{"compound": "V_O + N near the interface of a-Al2O3 on a-InGaZn4O7", "system": "6.4 Å from interface 1 on the amorphous InGaZn4O7 side", "method": "DFT-r2SCAN", "remark": "one site in one model; the glass itself may hold the carrier; includes a wider rearrangement of the stack; the same calculation in HSE06 missed its lab check", "E(+3/+2) − E_V, with E_V of amorphous InGaZn4O7 [eV]": 0.41, "E(+2/+1) − E_V, with E_V of amorphous InGaZn4O7 [eV]": 0.58, "E(+2/-1) − E_V, with E_V of amorphous InGaZn4O7 [eV]": 0.55, "E(+1/-1) − E_V, with E_V of amorphous InGaZn4O7 [eV]": 0.54}
{"compound": "defect complex V_O + 2 H near the heterointerface of an amorphous HfO2 film on amorphous InGaZn4O7", "system": "0.9 Å from interface 2 on the amorphous InGaZn4O7 side", "method": "DFT-r2SCAN", "remark": "one site in one model; the glass itself may hold the carrier; the passivant doesn't stay bonded at the defect; a nearby site is lower; a lower state of another sort isn't counted; includes a wider rearrangement of the stack; the same calculation in HSE06 missed its lab check", "E(+4/+2) − E_V, with E_V of amorphous InGaZn4O7 [eV]": 0.40}